compound	space group	system	method	result
trigonal Sn<sub>2</sub>VTiS<sub>8</sub>	P-3m1	-3.6% equibiaxial strain in (0001)	rVV10	DOS near E<sub>F</sub> (about ±0.4 eV) 0.274 states/eV per atom; degree of spin polarisation around E<sub>F</sub> 51.19 %; maximum spin magnetic moment on a single atom 1.063 μ_B; E<sub>strained</sub> − E<sub>unstrained</sub> 27.39 meV atom⁻¹; avg. in-plane stress (+ = tension) -6.131 GPa
LuCoGa5	P4/mmm	-	PBEsol	formation energy -0.49 eV per atom